Relaxed structures from a DFT study of the etch step (*Ge)(*Si)SiH2 → the surface without it + SiH2(g) (SiH2 leaving; once the site has reacted with 1 H2) on Si0.5Ge0.5(100)-(2×1), with one H on each dimer atom

They can include metastable forms, forms that only their symmetry keeps from distorting, and reference structures, such as a clean host or a free molecule. Many lattices were held, and may come from another functional. Learned potentials proposed many of the starting structures, and made any amorphous part.

A slab (28 Ge, 26 H and 28 Si atoms), relaxed in r2SCAN+rVV10 with the first 32 atoms held:
82
Lattice="11.0667 0 0 0 11.0667 0 0 0 25" pbc="T T F"
H 3.598 0.842 6.015
H 9.121 0.841 6.005
H 4.704 1.916 6.021
H 10.257 1.954 6.036
H 0.807 3.582 6.037
H 6.372 3.599 6.016
H 1.93 4.685 6.029
H 7.483 4.721 6.046
H 9.133 6.326 6.044
H 3.584 6.371 6
H 4.724 7.489 6.036
H 10.237 7.505 6.044
H 0.831 9.102 6.049
H 6.342 9.119 6.042
H 1.928 10.234 6.016
H 7.467 10.225 6.018
Ge 2.767 0 6.959
Ge 8.3 0 6.959
Si 0 2.767 6.959
Ge 5.533 2.767 6.959
Ge 2.767 5.533 6.959
Si 8.3 5.533 6.959
Si 0 8.3 6.959
Si 5.533 8.3 6.959
Si 1.383 1.383 8.343
Ge 6.917 1.383 8.343
Si 4.15 4.15 8.343
Ge 9.683 4.15 8.343
Si 1.383 6.917 8.343
Si 6.917 6.917 8.343
Ge 4.15 9.683 8.343
Ge 9.683 9.683 8.343
Si 2.742 2.8 9.675
Si 0.037 5.518 9.708
Ge 5.528 5.539 9.727
Ge 2.754 8.28 9.745
Si 8.264 8.281 9.69
Si 5.543 11.064 9.721
Ge 11.065 0.046 9.763
Ge 8.334 2.739 9.795
Ge 4.143 1.411 11.04
Ge 9.636 6.868 11.039
Si 1.368 4.123 11.096
Si 6.932 4.166 11.066
Si 1.398 9.705 11.062
Ge 6.908 9.665 11.131
Si 9.719 1.398 11.239
Ge 4.156 6.923 11.233
Ge 5.575 2.821 12.445
Si 8.229 5.502 12.436
Ge 11.049 8.322 12.366
Si 2.769 11.06 12.369
Si 0.066 2.774 12.554
Ge 2.701 5.475 12.592
Si 5.544 8.341 12.618
Ge 8.33 11.029 12.608
Si 1.458 1.293 13.825
Si 4.083 9.781 13.842
Ge 6.856 1.393 13.95
Ge 9.669 4.206 13.87
Si 6.95 6.884 13.862
Ge 1.284 6.979 13.925
Si 9.777 9.609 13.915
Ge 4.188 4.109 13.971
Si 4.993 0.452 15.129
Si 10.525 6.048 15.149
Ge 8.794 7.787 15.134
Ge 2.261 8.875 15.121
Si 0.507 10.594 15.069
Ge 3.255 2.183 15.163
Si 5.477 5.674 15.239
Ge 8.42 2.676 15.296
H 4.522 6.653 15.836
H 9.439 1.675 15.888
H 6.185 5.005 16.363
H 5.332 0.033 16.52
H 7.763 3.403 16.483
H 10.867 5.662 16.549
H 0.18 10.987 16.47
H 2.82 2.508 16.611
H 8.382 8.162 16.577
H 2.656 8.539 16.579
